Task: estimate the r²SCAN+rVV10 result for cubic CSe2 (Pa-3) (under an applied pressure of 3 GPa).
Answer: lattice constant a 6.613 Å, density ρ 3.903 g/cc, mean distance to the closest neighbouring atom 1.688 Å, shortest C nearest-neighbour distance 1.688 Å, longest C–X distance (X = first-shell neighbor) 1.688 Å and volume change -17.88 %

Task: estimate the DFT (PBEsol) result for rhombohedral CoPd3Pt3 (R3m) (magnetic moments reversed on every other (0001) plane).
Answer: lattice constant a 2.720 Å, lattice constant c 46.73 Å, density ρ 16.02 g/cc and mean distance to the closest neighbouring atom 2.663 Å